F at the Σ9 symmetric tilt grain boundary with [1-10] tilt axis and (221) habit plane in fcc Ir, one solute per 0.89 nm² of boundary area by r²SCAN (remark: this method missed its lab check) → ΔE<sub>seg</sub> for the most stable segregation site, bulk Ir substitutional reference (negative = attractive) -1.78 eV